lithium nickel dioxide (LiNiO₂) (P4/mmm, #123) by vdW-DF => elastic constant C13 83.06 GPa, elastic constant C33 382.8 GPa, elastic constant C44 101.3 GPa, Poisson's ratio (Hill average) 0.261, longitudinal speed of sound in a polycrystal 7.409 km/s, transverse speed of sound in a polycrystal 4.215 km/s
CuAl (R3̄m, #166) by r²SCAN => elastic constant C13 67.32 GPa, elastic constant C33 288.1 GPa, elastic constant C44 53.41 GPa, Poisson's ratio (Hill average) 0.323, longitudinal speed of sound in a polycrystal 5.803 km/s, transverse speed of sound in a polycrystal 2.966 km/s
ScTiN₂ (P4/mmm, #123) by LDA => elastic constant C13 122.3 GPa, elastic constant C33 567.3 GPa, elastic constant C44 191.5 GPa, Poisson's ratio (Hill average) 0.203, longitudinal speed of sound in a polycrystal 10.30 km/s, transverse speed of sound in a polycrystal 6.285 km/s
Cd2Zn (I4/mmm) by PBE => elastic constant C13 45.84 GPa, elastic constant C33 90.40 GPa, elastic constant C44 1.36 GPa, Poisson's ratio (Hill average) 0.448
gamma titanium monoaluminide by WC => elastic constant C13 91.76 GPa, elastic constant C33 177.9 GPa, elastic constant C44 120.1 GPa, Poisson's ratio (Hill average) 0.255, longitudinal speed of sound in a polycrystal 7.396 km/s, transverse speed of sound in a polycrystal 4.243 km/s; vs experiment: TiAl (γ, P4/mmm): Poisson's ratio 0.238
ordered AlSe₀.₅S₀.₅ (P6̄m2, #187) by PBE+D3 => elastic constant C13 10.55 GPa, elastic constant C33 39.63 GPa, elastic constant C44 8.15 GPa, Poisson's ratio (Hill average) 0.260
CdZnCl4 (I-4) by PBEsol => elastic constant C13 9.49 GPa, elastic constant C33 17.50 GPa, elastic constant C44 7.51 GPa
Ta2Ag (P-3m1) by PBE => elastic constant C13 91.42 GPa, elastic constant C33 391.6 GPa, elastic constant C44 28.14 GPa, Drude plasma energy (mean over directions) 5.990 eV, Drude plasma energy (in the basal plane) 4.166 eV, Drude plasma energy (along c) 8.541 eV
Be₃CdS₃Se (R3m, #160) by r²SCAN => elastic constant C13 40.64 GPa, elastic constant C33 192.9 GPa, elastic constant C44 33.13 GPa, Poisson's ratio (Hill average) 0.270, longitudinal speed of sound in a polycrystal 5.992 km/s, transverse speed of sound in a polycrystal 3.362 km/s
PbZnSSe (P4/mmm, #123) by PBEsol => elastic constant C13 30.81 GPa, elastic constant C33 151.8 GPa, elastic constant C44 21.73 GPa, Poisson's ratio (Hill average) 0.298, longitudinal speed of sound in a polycrystal 3.815 km/s, transverse speed of sound in a polycrystal 2.046 km/s
MgCd2ZnO4 (P3m1) by PBE => elastic constant C13 79.95 GPa, elastic constant C33 181.0 GPa, elastic constant C44 23.29 GPa
FeNbTe2Se2 (P-6m2) by rVV10 => elastic constant C13 17.27 GPa, elastic constant C33 60.11 GPa, elastic constant C44 4.80 GPa, largest spin moment on one atom 1.843 μB
MgCd₂ZnS₄ (P3m1, #156) by PBEsol => elastic constant C13 46.42 GPa, elastic constant C33 105.2 GPa, elastic constant C44 16.68 GPa, Poisson's ratio (Hill average) 0.361, longitudinal speed of sound in a polycrystal 4.705 km/s, transverse speed of sound in a polycrystal 2.192 km/s
ZrSn₃S₈ (R3̄m, #166) by r²SCAN => elastic constant C13 19.32 GPa, elastic constant C33 86.81 GPa, elastic constant C44 23.49 GPa, Poisson's ratio (Hill average) 0.240, longitudinal speed of sound in a polycrystal 4.402 km/s, transverse speed of sound in a polycrystal 2.576 km/s
NbW₂ (I4/mmm, #139) by PBE => elastic constant C13 168.3 GPa, elastic constant C33 420.4 GPa, elastic constant C44 104.2 GPa, Poisson's ratio (Hill average) 0.306, longitudinal speed of sound in a polycrystal 5.173 km/s, transverse speed of sound in a polycrystal 2.737 km/s
AlB2-type NbB2 (P6/mmm) by PBEsol => elastic constant C13 193.1 GPa, elastic constant C33 472.7 GPa, elastic constant C44 237.6 GPa, Drude plasma energy (mean over directions) 8.519 eV, Drude plasma energy (in the basal plane) 8.368 eV, Drude plasma energy (along c) 8.813 eV